Simulation summary

Q: What does PBEsol give for PbCd3Se4 in Cm?
A: The volume per atom is 28.3 Å³ per atom.

Q: What does TM give for Cd_Mg in intermetallic MgScIrPt in P4mm, tetragonal (substituted fraction x = 1/8) (remark: doubtful: it includes the strain energy of another functional's geometry)?
A: The substitutional energy is 0.90 eV.

Q: What does PBEsol give for Pd_Cr in chromium silicide (Cr3Si) in Pm-3n, cubic (substituted fraction x = 1/24)?
A: The substitutional energy is 1.59 eV.

Q: What does HSE06 give for strontium oxide (SrO) in P42/mnm, tetragonal?
A: The calculated density is 3.788 g/cm^3, the average nearest-neighbor distance is 2.408 Å, the unit-cell parameter c is 4.068 Å and the mean separation ⟨d⟩ between strontium and its 4 closest neighbors is 2.419 Å.
Experiment gives SrO (cubic, Fm-3m) a density of 4.99 g/cm³ (single crystal, 300 K).